Computed values

## Ni1 Pd5 [#123]
MACE-MPA-0 (machine-learned potential) results
volume per atom: 14.8 Å³ per atom

## SrLaAg2As2 [P-3m1], on the lattice of SrLaAg2Sb2
HSE06 results
remark: without LO-TO splitting
highest phonon wavenumber at q = 0 (without LO–TO splitting): 132 cm⁻¹

## RbFeTe2 [C2/c]
PBEsol results
net spin moment: 0.00 Bohr magnetons per atom

## Au1 In1 S2 [#166]
r2SCANh results
calculated min. direct gap: 2.095 eV

## Be1 Cd1 S4 Zn2 [#156], +2.25% shear strain between [1-100] and [0001]
HISS+SOC results
calculated VBM–CBM gap: 3.42 eV

## L10 AuCu [#123], +1% uniaxial strain along [110]
r2SCAN results
average strain perpendicular to the loading direction: -0.417 %

## Ca2SnSe2S [Imm2]
HSE06 results
calculated VBM–CBM gap: 1.78 eV

## AlPTeSe3 [P1]
DSH results
calculated VBM–CBM gap: 1.97 eV

## As2 Se1 Te2 [#71]
LDA (VWN) results
electronic density of states near the Fermi level (within about 0.2 eV): 0.487 states/eV per atom

## HfNi2Si2 [I4/mmm], +1% uniaxial strain along [001]
PBEsol results
volume per atom: 13.3 Å³ per atom

## In4 K1 Rb1 Te4 Tl2 [#12]
PBEsol results
formation enthalpy: -0.35 eV atom⁻¹

## HfPdGa [P-6m2]
LDA results
electronic density of states near the Fermi level (within about 0.4 eV): 0.631 states/eV per atom

## Ag1 Cu1 La1 Zn3 [#38]
SG4 results
volume per atom: 17.6 Å³ per atom

## F6 La1 Rb3 [#12]
SevenNet-0 (machine-learned potential) results
remark: without LO-TO splitting
highest phonon wavenumber at q = 0 (without LO–TO splitting): 411 cm⁻¹

## Cd1 Cu1 Mg1 Se4 Zn1 [#82]
PET-OMAD-S (machine-learned potential) results
remark: without LO-TO splitting
highest phonon wavenumber at q = 0 (without LO–TO splitting): 279 cm⁻¹

## Cd3 S4 Zn1 [#160]
PET-MAD-S 1.6+D3(BJ) (machine-learned potential) results
volume per atom: 23.5 Å³ per atom